Calculated properties

At the r2SCAN meta-GGA level, La2Pd3ZnSn4 (P-4m2, #115) shows a mean Bader charge (La) of 1.57 e, a mean Bader charge (Pd) of -0.99 e, a mean Bader charge (Zn) of -0.07 e and a mean Bader charge (Sn) of -0.03 e.
According to r2SCAN meta-GGA, Sc5MgAg6 (Immm, #71) has a colour CIELAB (L*) of 71, a colour CIELAB (a*) of 4, a colour CIELAB (b*) of 4 and a colour CIELAB (C*) of 6.
According to r2SCAN meta-GGA, Na3Y3MnS8 (R-3m) has a formation energy of -1.81 eV/atom.
At the r2SCAN meta-GGA level, CaCoPdSi2 (I-4m2, #119) shows a largest spin moment within a sphere of 1.24 μB.
According to r2SCAN meta-GGA, La2AuO4 (Cmce, #64) has a formation energy of -2.70 eV/atom.
At the r2SCAN+rVV10 level, C12H12CdCl2N2O2 (P-1, #2) shows an electron mass (at 7° from the normal to the bc plane) of 1.4 m_e, an electron mass (at 7° from [011]) of 3.6 m_e and an electron mass (at 9° from [01−1]) of 8.6 m_e.
According to r2SCAN+U, K2MnVCl6 (P21/c) has an other spins edge below the valence band top of 2.12 eV and an other spins edge above the conduction band bottom of 0.43 eV.
According to HSE06 hybrid DFT, V2MoSiO6 (P1, #1) has a sizes of the largest moments within atomic spheres (V) of 2.06 μB and a sizes of the largest moments within atomic spheres (Mo) of 1.52 μB.
According to r2SCAN+rVV10, Ga2HfBr4Cl2 (C2/m) has an electron density of states mass of 1.2 m_e, an effective density of conduction states at 300 K of 3.4e+19 per cm³, a distance to the next conduction band of 0.30 eV, a hole mass of 1.3 m_e, a hole density of states mass of 2.4 m_e and an effective density of valence states at 300 K of 9.1e+19 per cm³.
According to r2SCAN meta-GGA, SrNiNpS3 (Cmcm, #63) has a field gradient Vzz (Sr) of 3.31 ×10²¹ V/m², a field gradient's asymmetry (Sr) of 0.25, a quadrupole coupling size (Sr) of 24.4 MHz, a highest NQR line (Sr) of 4.05 MHz, a field gradient Vzz (Ni) of -2.38 ×10²¹ V/m² and a field gradient's asymmetry (Ni) of 0.12.
At the HSE06 hybrid DFT level, CaVSi2O7 (C2, #5) shows a sizes of the largest moments within atomic spheres (V) of 0.80 μB.
At the r2SCAN+U level, MnFe(BO3)2 (P-1, #2) shows a mean electron effective mass of 1.10 m_e.
At the r2SCAN+rVV10 level, KNiPaTe3 (P21/m, #11) shows a sizes of spin moments (with spin-orbit coupling, Ni) of 0.11 μB, a sizes of spin moments (with spin-orbit coupling, Pa) of 0.20 μB and a net spin moment (with spin-orbit coupling) of 0.11 μB per formula unit.
According to r2SCAN meta-GGA, TiTa2Rh5 (Pbam, #55) has a nearest neighbours (Ti–Rh) of 2.55 Å and a nearest neighbours (Ta–Rh) of 2.65 Å.
According to r2SCAN+rVV10, K3Na3CdCl8 (R-3m, #166) has an electron mass (in the ab plane) of 0.52 m_e and an electron mass (along c) of 0.57 m_e.
At the r2SCAN meta-GGA level, LaRuZn4 (Cmmm, #65) shows an absorption of a small sphere in water (400 to 700 nm) of 13 μm²/μm³ and an absorption of a small sphere in water (700 to 1350 nm) of 6.9 μm²/μm³.
At the r2SCAN meta-GGA level, Mg5AuIn2 (Pbam, #55) shows a states at Fermi level with spin-orbit coupling of 0.35 per eV per atom.
At the r2SCAN meta-GGA level, Ta3NbMo8 (Immm, #71) shows an elastic constant (C11) of 391 GPa, an elastic constant (C12) of 207 GPa, an elastic constant (C13) of 156 GPa, an elastic constant (C22) of 394 GPa, an elastic constant (C23) of 156 GPa and an elastic constant (C33) of 427 GPa.
According to r2SCAN meta-GGA, LaAuIn (Imm2, #44) has a nearest neighbours (Au–In) of 2.80 Å, a nearest neighbours (La–Au) of 3.30 Å and a nearest neighbours (La–In) of 3.31 Å.
At the HSE06 hybrid DFT level, NaBiSe2 (R-3m, #166) shows a theoretical least direct gap of 1.83 eV, a theoretical band gap with spin-orbit coupling of 1.08 eV and a theoretical least direct gap with spin-orbit coupling of 1.17 eV.
According to r2SCAN+rVV10, BaSrCdAsP (Cmc21) has an energy above hull of 0.0 meV/atom, a cohesive energy of 3.58 eV/atom and a density of 5.04 g/cm³.
According to r2SCAN+rVV10 shifted to the HSE06 gap, Li(H2Se)(SeH) (C2/m, #12) has an onset of direct absorption at 1 per μm of 4.32 eV, a theoretical onset above band gap of 0.09 eV, an onset of direct absorption at 10 per μm of 4.73 eV, a direct absorption at 589 nm of 0.00 per μm and an efficiency of an ideal solar cell 0.5 μm thick by direct absorption of 0.0 %.
At the r2SCAN+rVV10 level, GeSiSe3 (P-31m, #162) shows an elastic constant (C11) of 101 GPa, an elastic constant (C12) of 33.8 GPa, an elastic constant (C13) of 11.7 GPa, an elastic constant (C33) of 39.6 GPa, an elastic constant (C44) of 6.4 GPa and an elastic constant (C15) of 4.2 GPa.
At the r2SCAN+U level, Sr3ZnNiO6 (R-3c, #167) shows a volume of 12.8 Å³/atom.